crystal, symmetry, system, theory, average DOS within approximately ±0.2 eV of the Fermi level [states/eV per atom]
Y3RhAl3Sn2 (10-10), P-62m, film thickness 18.6 Å, HSE, 0.274
Pt5In, -, "(010) film, thickness t ≈ 12 Å", GGA-PBEsol, 0.980
Pt2Ag3 (1 0 1), I4/mmm, film thickness 11.0 Å, r2SCAN+SOC, 0.464
TaRu2Ge, -, "(100) film, with a thickness of about 8 Å, orientation given in the ordered crystal's own axes", r²SCAN, 0.809
Pd6Sn2Si, -, "(10-10) film, ca. 12 Å thick, in the ordered crystal's own setting, outermost Pd sites occupied by Pt", r²SCAN, 0.283
Hf2Ni3CuAl2 (11-20), P3m1, film thickness 10.2 Å, r2SCAN+rVV10, 0.635
ordered Hf0.5Zr0.5Zn2, -, "(100) film, approximately 8 Å in thickness, {11-20}-oriented in the parent hexagonal frame, lithium in place of the outermost zinc", optB88-vdW, 0.982
Sc2ZnGa, -, "(110) film, about 9 Å thick", GAM, 0.928